Np₂NiIr₃ (space group R3̄m) | r2SCAN meta-GGA | net magnetization: 1.22 μ_B/atom
LiPtSb₂ (space group P3̄m1) | r2SCAN+rVV10 | net magnetization: 0.00 μ_B/atom
NaNi2Al (space group P63/mmc) | r2SCAN meta-GGA | net magnetization: 0.00 μ_B/atom
Nb₅Te₂ (space group I4/mmm) | r2SCAN+rVV10 | net magnetization: 0.00 μ_B/atom
Ag7CuGa8Se8S8 (space group P1) | r2SCANh | net magnetization: 0.00 μ_B/atom
Y₄InTe₃ (space group Pm3̄m) | r2SCAN+rVV10 | net magnetization: 0.00 μ_B/atom
Sc₇MoB₂₄O₄₈ (space group P1) | r2SCAN meta-GGA (remark: the magnetic order is undecided) | net magnetization: 0.04 μ_B/atom
ScNb₄C₄ (space group I4/m) | r2SCAN meta-GGA | net magnetization: 0.00 μ_B/atom
Dy₂Mo₃O₁₂ (space group P4̄2₁m) | HSE06 hybrid DFT (remark: 4f moments left out) | net magnetization: 0.00 μ_B/atom
Ni₇PdSi₈ (space group P1̄) | GGA-PBEsol | net magnetization: 0.00 μ_B/atom
Sc₂SiAs (space group Cmcm) | r2SCAN meta-GGA | net magnetization: 0.00 μ_B/atom
Sb₂SiO₅ (space group Cmc2₁) | HSE06 hybrid DFT | net magnetization: 0.00 μ_B/atom
Ti₃TaC₂ (space group R3̄m) | r2SCAN meta-GGA | net magnetization: 0.00 μ_B/atom
Sc₁₁Cu₄In₉ (space group Cmmm) | r2SCAN meta-GGA (remark: the magnetic order is undecided) | net magnetization: 0.00 μ_B/atom
CePd₅As (space group R3̄) | r2SCAN meta-GGA | net magnetization: 0.00 μ_B/atom
LiNi₄O₅ (space group I4/m) | r2SCAN meta-GGA | net magnetization: 0.00 μ_B/atom
Ca₂CdAs₂ (space group Cm) | r2SCAN+rVV10 | net magnetization: 0.00 μ_B/atom
SrMgO2 (space group P3121) | r2SCAN meta-GGA | net magnetization: 0.00 μ_B/atom
Cs2PbBi2 (space group Ibam) | r2SCAN+rVV10 | net magnetization: 0.00 μ_B/atom
In₂GeTe (space group I4̄2d) | HSEsol | net magnetization: 0.00 μ_B/atom
K₂MnAs₂ (space group Ibam) | r2SCAN meta-GGA | net magnetization: 0.60 μ_B/atom
ThPtGa₃ (space group I4mm) | r2SCAN+rVV10 | net magnetization: 0.00 μ_B/atom
Tb3Ni2B2N3 (space group I4/mmm) | r2SCAN meta-GGA (remark: 4f moments left out) | net magnetization: 0.00 μ_B/atom
Sc₅Ru₆Sn (space group P3̄m1) | r2SCAN meta-GGA | net magnetization: 0.00 μ_B/atom